Calculated properties

DFT-LDA gives Sn incorporated on the Ge sublattice (Sn_Ge) in Y2Ge2Te5 (P-3m1) (1 in 8) (remark: doubtful: it includes the strain energy of another functional's geometry) an energy of substitution of -0.3 eV.